DFT results

Y2Sc2CSb2 (I4/mmm), neutral C vacancy, 35-atom cell, from the pure elements by PBEsol -> formation enthalpy 1.6 eV
Sc2Au3In (P-3m1, trigonal), neutral scandium monovacancy (V_{Sc}) (next to 8 Au and 6 In), 36-atom cell, from the pure elements by r2SCAN -> formation enthalpy 2.6 eV
Ge2Si9C (Cm, monoclinic), neutral germanium on the silicon site (Ge_{Si}) (site 1 of 5), 48-atom cell, from the pure elements by r2SCAN -> formation enthalpy 0.2 eV
In7GaSe8 (P3m1, trigonal), neutral selenium monovacancy (V_{Se}) (site 8 of 8), 48-atom cell, from the pure elements by r²SCAN+D3(BJ) -> formation enthalpy 2.6 eV
YZr2Zn (P4mm, tetragonal), neutral yttrium monovacancy (V_{Y}), 32-atom cell, from the pure elements by r2SCAN -> formation enthalpy 1.4 eV
Sc2ZrAlC (P4/mmm, tetragonal), neutral scandium monovacancy (V_{Sc}), 30-atom cell, from the pure elements by r2SCAN -> formation enthalpy 3.6 eV
W3MoGe2Si6 (Pm, monoclinic), neutral silicon monovacancy (V_{Si}) (next to 2 Ge, 3 Si and 5 W), 24-atom cell, from the pure elements by PBEsol -> formation enthalpy 2.7 eV
Au2Ag (Pnma, orthorhombic), neutral gold monovacancy (V_{Au}) (site 2 of 2), 24-atom cell, Au-rich by HSE06 (remark: doubtful: it includes the strain energy of another functional's geometry) -> formation enthalpy 0.8 eV
H-type lanthanum disilicate, neutral lanthanum monovacancy (V_{La}) (site 1 of 4), 44-atom cell, from the pure elements by HSE06 (remark: doubtful: it includes the strain energy of another functional's geometry) -> formation enthalpy 16.3 eV
Zn5S3Te2 (Cm, monoclinic), neutral tellurium on the zinc site (Te_{Zn}) (site 2 of 5), 30-atom cell, from the pure elements by PBEsol -> formation enthalpy 3.0 eV
yttrium platinum borocarbide (YPt2B2C) (I4/mmm, tetragonal), neutral carbon monovacancy (V_{C}), 30-atom cell, from the pure elements by PBEsol -> formation enthalpy 1.2 eV
Hf6Zr2N (Fm-3m), neutral Hf vacancy, 36-atom cell, from the pure elements by rev-vdW-DF2 (remark: doubtful: it includes the strain energy of another functional's geometry) -> formation enthalpy 2.7 eV
InGa7P2As6 (Cmm2, orthorhombic), neutral arsenic monovacancy (V_{As}) (site 2 of 3), 32-atom cell, from the pure elements by MACE-MPA-0 (machine-learned potential) -> formation enthalpy 2.1 eV
Hf3Zr2VN6 (P4mm, tetragonal), neutral nitrogen monovacancy (v_{N}) (site 4 of 6), 48-atom cell, from the pure elements by PBEsol (remark: not the ground state; doubtful) -> formation enthalpy 3.1 eV
Pb2Ti4O9F2 (C2/m), neutral F vacancy, 34-atom cell, from the pure elements by r2SCAN -> formation enthalpy 5.2 eV
In2GaN3 (Cc), neutral N vacancy (site 2 of 3), 36-atom cell, from the pure elements by r²SCAN+rVV10 -> formation enthalpy 2.3 eV